Calculations on As-site Si in monoclinic arsenic selenide in P2₁/c, no. 14 (site 4e (3 × Se, mean bond length 2.42 Å)) with r²SCAN+rVV10 yield a nearest-neighbour Si–Se distance, charge state +1 of 2.26 Å, a displacement of Si from the lattice site in charge state +1 of 0.55 Å, a nearest-neighbour Si–Se distance, charge state 0 of 2.31 Å and a displacement of Si from the lattice site in charge state 0 of 0.32 Å.

With DFT-HSE06, we obtain for Si on Cd's site in wurtzite CdSe in P63mc (remark: this charge state isn't settled) a nearest-neighbour Si–Se distance, charge state +2 of 2.31 Å and a displacement of Si from the lattice site in charge state +2 of 0.01 Å.